Crystal; Case; Method; Atomic spin population (Voronoi partitioning) [electrons]
monoclinic HfO2; substitutional sulfur impurity at the oxygen site neighboring a substitutional zirconium impurity at the hafnium site, charge -1, spin 1/2, on the O site with 3 Hf at a mean 2.08 Å, about C1 symmetry, nucleus: Hf with 7 O at 2.05 to 2.26 Å, 5.6 Å from the atom with the most spin; PBEsol on HSE06 geometries; 0.005